Calculated properties

With DFT-PBEsol, we obtain for Mn2Pd4SiGe (C2/m, No. 12) ((2,2) superlattice) a density of 9.136 g/cm³, a mean distance to the nearest neighbour of 2.502 Å, a lattice constant a of 10.16 Å, a lattice constant b of 3.177 Å, a lattice constant c of 14.33 Å and a β of the conventional cell of 90.00 °.

Calculations on L12 TiRh3 with DFT-r2SCAN yield a formation energy of -0.7 eV per atom.

With BEEF-vdW, we obtain for SrGeO3 (Pm-3m) a formation energy of -2.2 eV per atom.

Calculations on Ba2ZrPbO6 (C2/m, No. 12) with r²SCAN+rVV10 yield a calculated band gap of 2.8 eV.